Simulation summary

Calculations on an O vacancy near the o-Hf0.5Zr0.5O2(100)/a-SiO2 interface (0.3 Å into the orthorhombic Hf0.5Zr0.5O2 from interface 2, at a site bonded to 1 Hf + 1 Si + 1 Zr) with TASK (remark: one site in one model; a metastable level in HSE06; the defect moves or rebonds away from this site; the same calculation in HSE06 missed its lab check) yield a trap level E_t(+2/+1) referenced to E_V of orthorhombic Hf0.5Zr0.5O2 of 4.17 eV and a trap level E_t(+1/0) referenced to E_V of orthorhombic Hf0.5Zr0.5O2 of 2.70 eV.